First-principles data

DFT (r2SCAN) gives the O 1s core level of tetragonal NbVO<sub>4</sub> [#109] (reference: IrO2, in space group 136) a binding energy relative to the valence band maximum of 529.82 eV, a binding energy shift ΔE<sub>B</sub> of -0.18 eV, an initial-state BE shift of -1.12 eV and a final-state contribution to the CLS of 0.94 eV.

DFT (r2SCAN) gives the O 1s core level of ferroelectric lithium niobate (reference: IrO2, in space group 136) a binding energy relative to the valence band maximum of 527.47 eV, a binding energy shift ΔE<sub>B</sub> of -2.53 eV, an initial-state BE shift of -3.86 eV and a final-state contribution to the CLS of 1.33 eV.

hybrid DFT (HSE06) predicts that the Mo 3d5/2 core level of tetragonal gadolinium molybdate has a binding energy relative to the valence band maximum of 228.19 eV.

hybrid DFT (HSE06) gives the O 1s core level of güggenite (Cu<sub>2</sub>MgO<sub>3</sub>) a binding energy relative to the valence band maximum of 527.10 eV.